Compound & System & Method & Al-O distance in the transition state (breaking bond) [Å] & Magnitude of the transition state's imaginary frequency (rigid slab) [cm-1] & Net Bader charge on the adsorbate in the transition state [e] & Zero-point correction to the forward barrier [eV] \\
\hline
the reaction Al(acac)* → Al* + acac* on Al-terminated Ni2Al3(10-11) & acac: acetylacetonate & rev-vdW-DF2 & 2.04 & 72 & -2.03 & -0.03 \\